Relaxed structures from a DFT study of Ge on As's site at the As core of the Lomer edge dislocation in GaAs (F-43m)

They can include metastable forms and reference structures, such as a clean host or a free molecule. Learned potentials proposed many of the starting structures, and made any amorphous part.

The defect in the dipole's cell (As279Ga280Ge, charge -1), relaxed in r2SCAN:
560
Lattice="19.9079 -20.1493 -2.0116 19.9108 20.1493 1.9971 0 0 16.0337" pbc="T T T"
Ga 19.955 -18 -0.008
As 22.049 -16.564 -0.009
As 18.084 -16.51 -0.008
Ga 24.431 -12.283 -0.009
Ga 20.438 -12.249 -0.008
Ga 16.541 -12.143 -0.006
Ga 12.629 -11.997 -0.005
As 26.511 -10.885 -0.01
As 18.53 -10.754 -0.007
As 22.453 -10.812 -0.009
As 10.615 -10.682 -0.004
As 14.633 -10.682 -0.006
Ga 8.633 -6.679 -0.003
Ga 12.598 -6.678 -0.005
Ga 16.499 -6.564 -0.006
Ga 20.369 -6.475 -0.008
Ga 24.381 -6.468 -0.01
Ga 28.47 -6.378 -0.011
Ga 32.58 -6.378 -0.012
As 10.615 -5.363 -0.004
As 6.727 -5.225 -0.003
As 14.503 -5.225 -0.005
As 18.356 -5.036 -0.007
As 22.32 -5.028 -0.008
As 26.358 -4.976 -0.01
As 34.692 -4.976 -0.012
As 30.525 -4.856 -0.011
Ga 9.398 -1.238 -0.004
Ga 11.833 -1.239 -0.004
Ga 5.551 -0.823 -0.002
Ga 15.68 -0.822 -0.007
Ga 1.535 -0.741 -0.001
Ga 19.696 -0.741 -0.008
Ga 23.737 -0.695 -0.009
Ga 37.314 -0.695 -0.014
Ga 27.839 -0.618 -0.019
Ga 33.212 -0.618 -0.021
As 19.551 -19.403 1.996
Ga 18.287 -15.093 1.995
Ga 22.256 -15.14 1.996
As 20.328 -13.671 1.997
As 24.346 -13.737 1.995
As 16.47 -13.52 1.998
Ga 18.529 -9.361 1.997
Ga 22.454 -9.366 1.995
Ga 26.501 -9.394 1.994
Ga 10.615 -9.34 1.997
Ga 14.627 -9.336 1.996
As 8.607 -8.019 2.001
As 12.623 -8.019 1.999
As 16.578 -7.932 1.998
As 20.471 -7.899 1.996
As 24.465 -7.93 1.994
As 28.512 -7.877 1.993
Ga 10.615 -4.031 2
Ga 6.844 -3.864 2
Ga 14.387 -3.864 1.999
Ga 18.163 -3.624 1.996
Ga 22.136 -3.594 1.995
Ga 26.23 -3.516 1.994
Ga 34.821 -3.516 1.992
Ga 30.526 -3.356 1.993
As 8.791 -2.512 2
As 12.44 -2.513 2
As 5.119 -2.215 2.002
As 16.111 -2.214 1.997
As 20.052 -2.148 1.997
As 24.063 -2.117 1.995
As 36.987 -2.117 1.99
As 28.228 -2.021 1.994
As 32.823 -2.021 1.992
Ga 8.183 1.91 2.002
Ga 13.049 1.91 1.998
Ga 4.056 2.099 2.003
Ga 17.177 2.099 1.997
Ga 21.186 2.149 1.996
Ga 25.124 2.209 1.996
Ga 35.928 2.21 1.99
Ga 28.822 2.717 1.994
Ga 32.231 2.717 1.992
As 10.616 3.106 2
As 6.242 3.468 2.002
As 14.99 3.467 1.999
As 19.091 3.585 1.997
As 23.057 3.638 1.996
As 26.764 3.92 1.994
As 34.287 3.921 1.992
Ge 30.526 4.292 1.993
Ga 8.6 7.718 2.001
Ga 12.634 7.718 2
Ga 16.711 7.866 1.998
Ga 20.704 7.9 1.997
Ga 24.6 8.006 1.995
Ga 28.513 8.152 1.994
As 10.617 9.242 2
As 14.63 9.264 1.999
As 18.689 9.336 1.998
As 22.612 9.395 1.995
As 26.508 9.466 1.995
Ga 24.643 13.586 1.995
Ga 16.762 13.681 1.999
Ga 20.772 13.674 1.997
As 18.822 15.122 1.998
As 22.785 15.112 1.996
Ga 19.942 -18.002 4
As 22.04 -16.565 3.999
As 18.067 -16.511 3.999
Ga 24.431 -12.283 3.999
Ga 20.438 -12.249 4
Ga 16.542 -12.142 4
Ga 12.638 -11.973 4.003
As 26.511 -10.885 3.998
As 18.531 -10.754 4.002
As 22.453 -10.812 3.999
As 10.615 -10.674 4.006
As 14.643 -10.669 4.008
Ga 8.633 -6.678 4.004
Ga 12.598 -6.677 4.002
Ga 16.499 -6.563 4.001
Ga 20.369 -6.475 4
Ga 24.381 -6.468 3.998
Ga 28.47 -6.377 3.998
Ga 32.58 -6.378 3.997
As 10.615 -5.363 4.004
As 6.727 -5.224 4.005
As 14.503 -5.224 4.003
As 18.356 -5.036 4.001
As 22.32 -5.028 4
As 26.359 -4.976 3.998
As 34.692 -4.976 3.996
As 30.525 -4.856 3.997
Ga 9.398 -1.238 4.004
Ga 11.833 -1.238 4.004
Ga 5.551 -0.822 4.006
Ga 15.68 -0.822 4.002
Ga 1.535 -0.741 4.007
Ga 19.696 -0.741 4.001
Ga 23.737 -0.695 4
Ga 37.314 -0.694 3.995
Ga 27.84 -0.618 4.007
Ga 33.212 -0.617 4.005
As 7.749 0.529 4.005
As 13.481 0.529 4.002
As 3.675 0.695 4.007
As 17.555 0.695 4
As 21.588 0.746 3.999
As 25.63 0.815 3.998
As 35.422 0.817 3.992
As 29.28 1.343 3.992
As 31.772 1.344 3.99
Ga 10.616 4.632 4.005
Ga 6.402 4.91 4.006
Ga 14.831 4.91 4.003
Ga 18.885 5.009 4.002
Ga 22.854 5.055 3.999
Ga 26.694 5.308 3.987
Ga 34.358 5.309 3.985
Ga 30.526 5.547 3.963
As 8.582 6.213 4.005
As 12.651 6.213 4.004
As 16.794 6.412 4.003
As 20.814 6.477 4.002
As 24.67 6.629 3.999
As 28.527 6.842 4.013
As 32.525 6.843 4.011
Ga 10.617 10.747 4.005
Ga 14.641 10.755 4.003
Ga 18.687 10.782 4.002
Ga 22.612 10.789 3.999
Ga 26.515 10.813 3.997
As 16.677 12.219 4.003
As 20.671 12.249 4.001
As 24.564 12.217 3.998
As 12.63 12.273 4.004
Ga 22.979 16.525 4
Ga 19.006 16.555 4.002
As 21.09 18.002 4.001
As 19.549 -19.404 6.005
Ga 18.284 -15.096 6.004
Ga 22.253 -15.141 6.004
As 20.325 -13.673 6.004
As 24.344 -13.738 6.003
As 16.471 -13.518 6.006
Ga 18.53 -9.36 6.006
Ga 22.455 -9.367 6.004
Ga 26.501 -9.394 6.002
Ga 10.615 -9.332 6.007
Ga 14.63 -9.327 6.009
As 8.606 -8.015 6.01
As 12.624 -8.014 6.008
As 16.582 -7.927 6.009
As 20.471 -7.899 6.005
As 24.465 -7.93 6.003
As 28.512 -7.877 6.002
Ga 10.615 -4.03 6.008
Ga 6.844 -3.863 6.009
Ga 14.387 -3.863 6.007
Ga 18.163 -3.623 6.004
Ga 22.135 -3.595 6.004
Ga 26.225 -3.523 6.005
Ga 34.825 -3.523 6.003
Ga 30.526 -3.365 6.005
As 8.791 -2.511 6.008
As 12.44 -2.513 6.008
As 5.119 -2.214 6.011
As 16.111 -2.213 6.006
As 20.052 -2.147 6.005
As 24.062 -2.119 6.004
As 36.987 -2.119 5.999
As 28.226 -2.034 6.007
As 32.824 -2.034 6.005
Ga 8.181 1.909 6.01
Ga 13.051 1.91 6.007
Ga 4.05 2.098 6.011
Ga 17.183 2.099 6.005
Ga 21.198 2.147 6.003
Ga 25.141 2.208 5.999
Ga 35.911 2.208 5.994
Ga 28.805 2.683 5.992
Ga 32.247 2.683 5.99
As 10.616 3.106 6.008
As 6.238 3.467 6.01
As 14.994 3.467 6.007
As 19.1 3.584 6.005
As 23.074 3.637 6.003
As 26.778 3.934 5.997
As 34.273 3.935 5.995
As 30.526 4.292 6.003
Ga 8.6 7.718 6.009
Ga 12.634 7.718 6.008
Ga 16.711 7.865 6.007
Ga 20.704 7.9 6.005
Ga 24.599 8.007 6.001
Ga 28.504 8.175 6.002
As 10.617 9.242 6.009
As 14.63 9.264 6.008
As 18.688 9.336 6.007
As 22.611 9.396 6.004
As 26.498 9.479 6.008
Ga 24.643 13.586 6.002
Ga 16.762 13.681 6.007
Ga 20.772 13.674 6.005
As 18.821 15.122 6.006
As 22.785 15.112 6.004
Ga 19.942 -18.003 8.009
As 22.039 -16.565 8.008
As 18.067 -16.511 8.009
Ga 20.436 -12.25 8.009
Ga 24.43 -12.284 8.007
Ga 16.541 -12.143 8.011
Ga 12.631 -11.98 8.012
As 26.51 -10.886 8.006
As 18.529 -10.754 8.01
As 22.451 -10.813 8.007
As 10.615 -10.672 8.013
As 14.638 -10.675 8.011
Ga 8.633 -6.674 8.014
Ga 12.598 -6.673 8.012
Ga 16.502 -6.558 8.011
Ga 20.37 -6.475 8.009
Ga 24.379 -6.471 8.008
Ga 28.469 -6.381 8.007
Ga 32.581 -6.381 8.006
As 10.615 -5.36 8.013
As 6.726 -5.222 8.014
As 14.504 -5.222 8.012
As 18.359 -5.033 8.009
As 22.32 -5.028 8.008
As 26.357 -4.98 8.008
As 34.693 -4.98 8.006
As 30.525 -4.861 8.007
Ga 9.398 -1.238 8.012
Ga 11.833 -1.238 8.013
Ga 5.55 -0.822 8.015
Ga 15.681 -0.822 8.01
Ga 1.534 -0.742 8.016
Ga 19.697 -0.741 8.009
Ga 23.736 -0.697 8.007
Ga 37.315 -0.697 8.002
Ga 27.83 -0.621 8.006
Ga 33.221 -0.62 8.004
As 7.748 0.529 8.014
As 13.482 0.529 8.011
As 3.674 0.694 8.016
As 17.557 0.695 8.009
As 21.59 0.745 8.008
As 25.629 0.817 8.007
As 35.423 0.818 8.001
As 29.283 1.346 8.004
As 31.769 1.347 8.003
Ga 10.616 4.632 8.013
Ga 6.4 4.91 8.014
Ga 14.833 4.909 8.011
Ga 18.888 5.008 8.009
Ga 22.857 5.052 8.007
Ga 26.687 5.303 8.002
Ga 34.365 5.304 8
Ga 30.526 5.572 8.005
As 8.581 6.212 8.013
As 12.652 6.212 8.012
As 16.796 6.411 8.011
As 20.817 6.476 8.009
As 24.67 6.63 8.007
As 28.519 6.84 8.007
As 32.533 6.841 8.004
Ga 10.617 10.747 8.013
Ga 14.641 10.755 8.012
Ga 18.687 10.782 8.011
Ga 22.612 10.789 8.008
Ga 26.511 10.821 8.01
As 16.677 12.219 8.011
As 20.67 12.25 8.01
As 24.56 12.222 8.009
As 12.63 12.272 8.012
Ga 22.978 16.526 8.008
Ga 19.007 16.554 8.01
As 21.09 18.002 8.009
As 19.549 -19.404 10.015
Ga 18.284 -15.096 10.015
Ga 22.253 -15.141 10.013
As 20.325 -13.673 10.013
As 24.344 -13.738 10.011
As 16.471 -13.518 10.016
Ga 18.53 -9.36 10.014
Ga 22.454 -9.368 10.012
Ga 26.5 -9.396 10.011
Ga 10.615 -9.332 10.018
Ga 14.63 -9.327 10.012
As 8.606 -8.015 10.017
As 12.624 -8.014 10.015
As 16.581 -7.927 10.013
As 20.471 -7.9 10.013
As 24.463 -7.933 10.011
As 28.511 -7.88 10.01
Ga 10.615 -4.03 10.018
Ga 6.844 -3.863 10.018
Ga 14.388 -3.863 10.017
Ga 18.164 -3.623 10.015
Ga 22.135 -3.595 10.012
Ga 26.226 -3.521 10.011
Ga 34.825 -3.521 10.009
Ga 30.526 -3.363 10.01
As 8.791 -2.511 10.017
As 12.44 -2.512 10.018
As 5.119 -2.214 10.02
As 16.112 -2.213 10.015
As 20.052 -2.147 10.014
As 24.063 -2.118 10.012
As 36.987 -2.118 10.007
As 28.226 -2.026 10.011
As 32.824 -2.026 10.009
Ga 8.18 1.909 10.019
Ga 13.052 1.91 10.015
Ga 4.049 2.098 10.02
Ga 17.184 2.098 10.014
Ga 21.198 2.146 10.013
Ga 25.138 2.205 10.013
Ga 35.914 2.206 10.007
Ga 28.796 2.679 10.01
Ga 32.256 2.679 10.009
As 10.616 3.106 10.017
As 6.237 3.467 10.018
As 14.994 3.467 10.015
As 19.101 3.584 10.014
As 23.074 3.637 10.013
As 26.774 3.934 10.011
As 34.277 3.935 10.009
As 30.526 4.28 10.01
Ga 8.6 7.717 10.017
Ga 12.634 7.717 10.016
Ga 16.712 7.864 10.015
Ga 20.706 7.898 10.013
Ga 24.6 8.006 10.012
Ga 28.511 8.169 10.011
As 10.617 9.241 10.017
As 14.631 9.263 10.016
As 18.69 9.335 10.014
As 22.612 9.395 10.012
As 26.503 9.473 10.011
Ga 24.641 13.591 10.012
Ga 16.763 13.678 10.017
Ga 20.772 13.674 10.014
As 18.821 15.121 10.015
As 22.782 15.116 10.013
Ga 19.942 -18.002 12.019
As 22.04 -16.565 12.017
As 18.067 -16.511 12.019
Ga 24.431 -12.284 12.016
Ga 20.438 -12.249 12.017
Ga 16.542 -12.142 12.021
Ga 12.638 -11.973 12.021
As 26.511 -10.886 12.015
As 18.531 -10.754 12.018
As 22.453 -10.813 12.016
As 10.615 -10.674 12.019
As 14.643 -10.669 12.014
Ga 8.633 -6.678 12.023
Ga 12.598 -6.677 12.021
Ga 16.498 -6.564 12.02
Ga 20.369 -6.476 12.017
Ga 24.379 -6.471 12.014
Ga 28.469 -6.381 12.013
Ga 32.581 -6.381 12.012
As 10.615 -5.363 12.021
As 6.727 -5.224 12.022
As 14.503 -5.224 12.02
As 18.356 -5.036 12.018
As 22.32 -5.028 12.016
As 26.357 -4.98 12.013
As 34.693 -4.98 12.011
As 30.525 -4.861 12.012
Ga 9.398 -1.237 12.021
Ga 11.833 -1.238 12.022
Ga 5.55 -0.822 12.024
Ga 15.681 -0.822 12.019
Ga 1.534 -0.741 12.025
Ga 19.697 -0.741 12.018
Ga 23.736 -0.697 12.017
Ga 37.315 -0.697 12.012
Ga 27.83 -0.621 12.016
Ga 33.222 -0.62 12.014
As 7.748 0.529 12.023
As 13.482 0.529 12.02
As 3.674 0.695 12.025
As 17.557 0.695 12.018
As 21.591 0.746 12.018
As 25.629 0.817 12.019
As 35.423 0.818 12.013
As 29.283 1.346 12.016
As 31.769 1.347 12.015
Ga 10.616 4.632 12.021
Ga 6.4 4.91 12.023
Ga 14.833 4.909 12.02
Ga 18.888 5.008 12.018
Ga 22.857 5.052 12.019
Ga 26.687 5.303 12.02
Ga 34.365 5.304 12.018
Ga 30.526 5.572 12.014
As 8.581 6.212 12.022
As 12.652 6.212 12.021
As 16.796 6.411 12.019
As 20.817 6.476 12.018
As 24.67 6.63 12.017
As 28.519 6.84 12.015
As 32.533 6.841 12.013
Ga 10.617 10.745 12.021
Ga 14.642 10.753 12.02
Ga 18.688 10.78 12.019
Ga 22.612 10.789 12.016
Ga 26.511 10.821 12.013
As 16.679 12.216 12.019
As 20.67 12.249 12.018
As 24.56 12.222 12.014
As 12.631 12.269 12.021
Ga 22.978 16.526 12.018
Ga 19.007 16.554 12.019
As 21.09 18.002 12.018
As 19.551 -19.403 14.023
Ga 18.287 -15.093 14.024
Ga 22.256 -15.14 14.021
As 20.327 -13.671 14.021
As 24.346 -13.737 14.02
As 16.47 -13.52 14.023
Ga 18.529 -9.361 14.023
Ga 22.454 -9.367 14.02
Ga 26.501 -9.394 14.019
Ga 10.615 -9.34 14.028
Ga 14.627 -9.336 14.026
As 8.607 -8.02 14.026
As 12.623 -8.019 14.024
As 16.578 -7.932 14.024
As 20.471 -7.9 14.021
As 24.464 -7.93 14.02
As 28.512 -7.877 14.019
Ga 10.615 -4.031 14.026
Ga 6.844 -3.864 14.026
Ga 14.387 -3.864 14.025
Ga 18.163 -3.624 14.022
Ga 22.135 -3.595 14.02
Ga 26.225 -3.523 14.016
Ga 34.825 -3.523 14.014
Ga 30.525 -3.365 14.014
As 8.791 -2.512 14.025
As 12.44 -2.513 14.026
As 5.12 -2.215 14.028
As 16.111 -2.214 14.023
As 20.051 -2.148 14.022
As 24.062 -2.119 14.021
As 36.988 -2.119 14.016
As 28.226 -2.034 14.014
As 32.824 -2.034 14.012
Ga 8.18 1.91 14.027
Ga 13.051 1.91 14.024
Ga 4.049 2.099 14.029
Ga 17.183 2.099 14.022
Ga 21.198 2.147 14.023
Ga 25.141 2.208 14.026
Ga 35.911 2.209 14.02
Ga 28.805 2.683 14.029
Ga 32.247 2.683 14.027
As 10.616 3.106 14.025
As 6.238 3.467 14.027
As 14.994 3.467 14.024
As 19.1 3.584 14.023
As 23.074 3.637 14.023
As 26.778 3.934 14.025
As 34.273 3.935 14.023
As 30.526 4.292 14.017
Ga 8.6 7.717 14.026
Ga 12.634 7.717 14.025
Ga 16.711 7.865 14.023
Ga 20.704 7.9 14.022
Ga 24.599 8.006 14.022
Ga 28.504 8.175 14.02
As 10.617 9.241 14.026
As 14.63 9.263 14.024
As 18.689 9.336 14.023
As 22.611 9.395 14.02
As 26.498 9.479 14.015
Ga 24.643 13.585 14.021
Ga 16.764 13.678 14.023
Ga 20.773 13.673 14.022
As 18.822 15.121 14.022
As 22.785 15.112 14.022
As 7.749 0.529 16.031
As 13.481 0.529 16.028
As 3.675 0.695 16.033
As 17.555 0.695 16.026
As 21.588 0.746 16.027
As 25.63 0.816 16.027
As 35.422 0.817 16.021
As 29.28 1.343 16.029
As 31.772 1.344 16.027
Ga 10.616 4.632 16.029
Ga 6.402 4.91 16.031
Ga 14.831 4.91 16.028
Ga 18.886 5.009 16.026
Ga 22.854 5.055 16.027
Ga 26.694 5.308 16.035
Ga 34.358 5.309 16.033
As 8.581 6.213 16.03
As 12.651 6.212 16.029
As 16.795 6.412 16.028
As 20.814 6.477 16.026
As 24.67 6.629 16.024
As 28.527 6.842 16.009
As 32.525 6.843 16.007
Ga 10.617 10.747 16.03
Ga 14.642 10.755 16.029
Ga 18.688 10.782 16.028
Ga 22.612 10.788 16.025
Ga 26.515 10.813 16.026
As 16.677 12.219 16.028
As 20.671 12.249 16.026
As 24.564 12.217 16.025
As 12.63 12.272 16.029
Ga 22.979 16.525 16.026
Ga 19.007 16.554 16.027
As 21.09 18.001 16.026
Ga 30.527 5.546 16.057
